First-principles data

B3LYP-D4/C-PCM run on the second transition state in the aqueous cleavage of the Si-N bond of Si(NH2)3-NH2 (a cluster model of silicon nitride) by acid hydrolysis with H3O⁺, 1 further explicit water, etchant at 1 mol/L, associative path; at this point: 2 H transfers finished: Si-N distance (bond to the leaving group) = 1.998 Å, magnitude of the imaginary frequency = 1223 cm-1
optB88-vdW on rev-vdW-DF2 geometries run on clean molybdenum (110) surface, ordered monolayer of C6H6O (R-OH → RO* + ½ H2, R = phenyl), molecules packed at 4.77 per nm², 2 to a cell (remark: not checked against measurements; noisy by about 0.05 eV) finished: work function of the uncoated surface = 4.85 eV
LAK on r2SCAN geometries run on amorphous gallium-zinc oxide (1:1 Ga:Zn), Zn atom (bonded to 3 O and 1 H; to 4 O without the defect; 1.77 Å from the defect) at an O vacancy holding two H (charge +2; as one H on metal and a hydroxyl; the missing O was bonded to 2 Ga and 1 Zn; nearest metals Ga at 1.5 Å, Zn at 2.4 Å, Ga at 2.5 Å, Zn at 3.1 Å and Zn at 3.3 Å) (remark: such values missed their lab check; a learned potential made the glass) finished: quadrupole coupling C_Q of ⁶⁷Zn = 20.9 MHz
r2SCAN run on AlP [#216], Cd_Al at the P core of the 30° Shockley partial dislocation, Burgers vector 1/6⟨112⟩, line along ⟨110⟩, glide plane (111), core structure: glide set, with its core atoms paired along the line, one defect per 15.5 Å of line (remark: this method missed its lab check in Si; the clean dislocation would itself be charged; includes the potential of a charged line, which depends on the cell) finished: binding energy to the dislocation (positive if they attract, charge -1) = 0.63 eV
HSE06 run on alpha-Al2O3 [#167], Mn(Al) center, charge -1, spin 5/2, about C3 symmetry, nucleus: Al with 6 O at 1.81 to 1.98 Å, 3.63 Å from the atom with the most spin, mean of 3 alike finished: quadrupole coupling eQVzz/h of ²⁷Al = -4.16 MHz, field-gradient asymmetry η = 0.63, net spin on the atom (in its Voronoi cell) = 0.002 electrons, net s spin on the atom (in its PAW sphere) = 0.001 electrons, net p spin on the atom (in its PAW sphere) = 0.001 electrons, net d spin on the atom (in its PAW sphere) = 0.001 electrons
r2SCAN+rVV10//rev-vdW-DF2 run on COOH adsorbed on Ir(111) precovered with 3.9 CO per nm², 1.03 nm² cell (remark: the same calculation in rev-vdW-DF2 missed its lab check on clean surfaces) finished: formation energy (against H2O(g), CH4(g) and H2(g)) = 1.18 eV, change in adsorption energy from the clean surface (positive if weaker) = 0.14 eV
PBE0-D3(BJ) on r2SCAN+rVV10 geometries run on amorphous SiBCN with 8 at.% H (Si28B24N54C8H10 model), reaction B-N + CH3OH → B-OCH3 + H-N of one molecule with one B-N bond, for cleavage of one 1.47 Å bond chosen for its low final-state energy, with attack on B bound to 3 N and the leaving N bridging 3 B at 96° and 118° to the cleaved bond (remark: the glass is a bond-switching model; this glass's gap and easiest reactions may be those of defects) finished: calculated gap of the cell at Γ (before the molecule comes) = 4.09 eV
r2SCAN+rVV10 run on clean (2 × 1) Si(001) surface, band of the symmetric Si-H stretch of SiH3 bonded to Sn (one mode per cell) at the reacting site after the step SiH4(g) → SiH3* + H* (at the two atoms of one dimer (bare Si and bare Sn)), computational cell 2.4 nm² in area (remark: not checked against measurements; the product may have lower forms) finished: infrared intensity (per cell, field normal to the surface) = 7.2 km/mol
ωB97M-V/C-PCM//B3LYP-D4 run on aqueous cleavage of the Ge-H bond of GeH2(GeH3)-H (a cluster model of germanium) by F⁻ with NH4⁺, 3 extra explicit H2O, [preassociated etchant] = 1 M, direct route, no adduct (remark: this method missed its lab check; the change with temperature is unreliable; ωB97M-V's barriers for Ge and SiGe are far above those from measured etch rates) finished: log10 of the Eyring rate per bond in s⁻¹ (80 °C, 1 mol/L of preassociated etchant) = -11.2
RPBE//rev-vdW-DF2 run on SiHF2* → SiF2* + H* on Rh(100) (remark: not checked against measurements) finished: reaction energy (each species adsorbed separately) = -0.99 eV
harmonic transition-state theory on r2SCAN+rVV10//rev-vdW-DF2 run on the reaction Ru(cyclo[C(C(CH3)2)CHCHC(CH3)CHCH])* → Ru* + cyclo[C(C(CH3)2)CHCHC(CH3)CHCH]* on Ru(10-11) (remark: the same calculation in rev-vdW-DF2 missed its lab check on barriers; an adsorbate's ring lies on the surface, and has nearly left its metal) finished: log10 of the forward rate constant in s⁻¹ (200 °C) = -1.5, log10 of the forward rate constant in s⁻¹ (300 °C) = 0.9, log10 of the forward rate constant in s⁻¹ (400 °C) = 2.6
HSE06 run on P_In point defect near the interface of a coherent In0.5Ga0.5As epilayer on InP(001), depth 6.8 Å in InP from interface 1, 4 P nearest neighbours (remark: one site in one model; one charge is only metastable; this method missed its lab check) finished: transition level above valence band of InP (0/-1) = 1.73 eV, transition level below conduction band of InP (0/-1) = -0.41 eV